- La12Y3In (space group P4/mmm), V_La⁰ defect (site 1 of 5), 32-atom cell, chemical potentials of the pure elements: GGA-PBEsol ΔEf 1.6 eV
- HfCo2P2 (space group P-3m1), V_Co⁰ defect, 30-atom cell, chemical potentials of the pure elements: GGA-PBEsol ΔEf 1.4 eV
- FeCoPtNi (space group I-4m2), Ni_Pt⁰ defect, simulation box of 32 atoms: r²SCAN average outward displacement of the defect's nearest neighbors -0.052 Å, maximum displacement of a host atom from its unrelaxed position 0.060 Å
- Au2Ag7PdSn2 (space group Cm): MS-PBEl (remark: doubtful: it includes the strain energy of another functional's geometry) formation energy from the elements -0.1 eV atom⁻¹